Computed values

With SevenNet-l3i5 (machine-learned potential), we obtain for a neutral vacancy on the C sublattice (V_{C}) (site 1 of 3) in SnSi4C3Ge2 (Cm, #8) (30-atom cell, μi = μi(pure element)) a defect formation energy of 1.4 eV.